Simulation summary

DFT-r2SCAN run on Ga2Zn3Ag3 (C2/m, No. 12) finished: 46 component of the elastic stiffness tensor in Voigt notation = -10.9 GPa
r²SCAN+U run on MoVCr2O6 (R3, No. 146) finished: 11 component of the elastic stiffness tensor in Voigt notation = 334 GPa, 12 component of the elastic stiffness tensor in Voigt notation = 158 GPa, 13 component of the elastic stiffness tensor in Voigt notation = 173 GPa, 33 component of the elastic stiffness tensor in Voigt notation = 313 GPa, 44 component of the elastic stiffness tensor in Voigt notation = 104 GPa, 14 component of the elastic stiffness tensor in Voigt notation = -13.2 GPa
DFT-r2SCAN run on BaLa2IrO8 (P2/m, No. 10) finished: 44 component of the elastic stiffness tensor in Voigt notation = 48.0 GPa, 55 component of the elastic stiffness tensor in Voigt notation = 65.0 GPa, 66 component of the elastic stiffness tensor in Voigt notation = 39.9 GPa, 15 component of the elastic stiffness tensor in Voigt notation = -4.6 GPa, 25 component of the elastic stiffness tensor in Voigt notation = -10.2 GPa, 35 component of the elastic stiffness tensor in Voigt notation = -0.3 GPa
DFT-r2SCAN run on Mo3InLiK2O12 (P21, No. 4) finished: 46 component of the elastic stiffness tensor in Voigt notation = 6.8 GPa
DFT-r2SCAN run on Na2PdN4O12 (P21/c, No. 14) finished: 44 component of the elastic stiffness tensor in Voigt notation = 11.3 GPa, 55 component of the elastic stiffness tensor in Voigt notation = 8.2 GPa, 66 component of the elastic stiffness tensor in Voigt notation = 14.5 GPa, 15 component of the elastic stiffness tensor in Voigt notation = 3.7 GPa, 25 component of the elastic stiffness tensor in Voigt notation = 2.2 GPa, 35 component of the elastic stiffness tensor in Voigt notation = -5.2 GPa
DFT-r2SCAN run on Be2MgSe3 (Cc, No. 9) finished: 44 component of the elastic stiffness tensor in Voigt notation = 35.1 GPa, 55 component of the elastic stiffness tensor in Voigt notation = 29.6 GPa, 66 component of the elastic stiffness tensor in Voigt notation = 38.9 GPa, 15 component of the elastic stiffness tensor in Voigt notation = 12.2 GPa, 25 component of the elastic stiffness tensor in Voigt notation = -9.3 GPa, 35 component of the elastic stiffness tensor in Voigt notation = -0.5 GPa
DFT-r2SCAN run on CrTi3Se6 (R-3) finished: 11 component of the elastic stiffness tensor in Voigt notation = 128 GPa, 12 component of the elastic stiffness tensor in Voigt notation = 28.8 GPa, 13 component of the elastic stiffness tensor in Voigt notation = 25.7 GPa, 33 component of the elastic stiffness tensor in Voigt notation = 79.9 GPa, 44 component of the elastic stiffness tensor in Voigt notation = 40.4 GPa, 14 component of the elastic stiffness tensor in Voigt notation = -0.8 GPa
DFT-r2SCAN run on UBN (Cmcm, No. 63) finished: 44 component of the elastic stiffness tensor in Voigt notation = 139 GPa, 55 component of the elastic stiffness tensor in Voigt notation = 171 GPa, 66 component of the elastic stiffness tensor in Voigt notation = 138 GPa
DFT-r2SCAN run on InZnPt2Sr (I-4m2, No. 119) finished: 11 component of the elastic stiffness tensor in Voigt notation = 113 GPa, 12 component of the elastic stiffness tensor in Voigt notation = 68.7 GPa, 13 component of the elastic stiffness tensor in Voigt notation = 89.5 GPa, 33 component of the elastic stiffness tensor in Voigt notation = 152 GPa, 44 component of the elastic stiffness tensor in Voigt notation = 27.3 GPa, 66 component of the elastic stiffness tensor in Voigt notation = 23.8 GPa
r²SCAN+rVV10 run on C9H8CuN4O3 (P-1, No. 2) finished: 11 component of the elastic stiffness tensor in Voigt notation = 25.5 GPa, 12 component of the elastic stiffness tensor in Voigt notation = 8.2 GPa, 13 component of the elastic stiffness tensor in Voigt notation = 9.2 GPa, 22 component of the elastic stiffness tensor in Voigt notation = 31.2 GPa, 23 component of the elastic stiffness tensor in Voigt notation = 24.3 GPa, 33 component of the elastic stiffness tensor in Voigt notation = 32.8 GPa
DFT-r2SCAN run on tin(II) oxide carbodiimide (Pccn, No. 56) finished: 44 component of the elastic stiffness tensor in Voigt notation = 24.7 GPa, 55 component of the elastic stiffness tensor in Voigt notation = 10.6 GPa, 66 component of the elastic stiffness tensor in Voigt notation = 26.3 GPa
DFT-r2SCAN run on Pt2Y6Se3S (C2/m, No. 12) finished: 11 component of the elastic stiffness tensor in Voigt notation = 127 GPa, 12 component of the elastic stiffness tensor in Voigt notation = 46.4 GPa, 13 component of the elastic stiffness tensor in Voigt notation = 51.4 GPa, 22 component of the elastic stiffness tensor in Voigt notation = 126 GPa, 23 component of the elastic stiffness tensor in Voigt notation = 53.1 GPa, 33 component of the elastic stiffness tensor in Voigt notation = 121 GPa
r²SCAN+U run on Ca2FeAl2Si3O12(OH) (P21/m) finished: 44 component of the elastic stiffness tensor in Voigt notation = 49.5 GPa, 55 component of the elastic stiffness tensor in Voigt notation = 56.6 GPa, 66 component of the elastic stiffness tensor in Voigt notation = 73.5 GPa, 15 component of the elastic stiffness tensor in Voigt notation = -6.6 GPa, 25 component of the elastic stiffness tensor in Voigt notation = 13.0 GPa, 35 component of the elastic stiffness tensor in Voigt notation = 3.1 GPa
r²SCAN+rVV10 run on C6H16CoN10O8 (P-1, No. 2) finished: 11 component of the elastic stiffness tensor in Voigt notation = 61.9 GPa, 12 component of the elastic stiffness tensor in Voigt notation = 16.8 GPa, 13 component of the elastic stiffness tensor in Voigt notation = 28.1 GPa, 22 component of the elastic stiffness tensor in Voigt notation = 36.5 GPa, 23 component of the elastic stiffness tensor in Voigt notation = 23.2 GPa, 33 component of the elastic stiffness tensor in Voigt notation = 62.0 GPa
r²SCAN+U run on GaFeSbO6 (C2/c, No. 15) finished: 46 component of the elastic stiffness tensor in Voigt notation = 4.4 GPa
r²SCAN+U+rVV10 run on MnSb2F12 (P-1) finished: 11 component of the elastic stiffness tensor in Voigt notation = 38.1 GPa, 12 component of the elastic stiffness tensor in Voigt notation = 6.8 GPa, 13 component of the elastic stiffness tensor in Voigt notation = 13.7 GPa, 22 component of the elastic stiffness tensor in Voigt notation = 37.6 GPa, 23 component of the elastic stiffness tensor in Voigt notation = 14.5 GPa, 33 component of the elastic stiffness tensor in Voigt notation = 48.9 GPa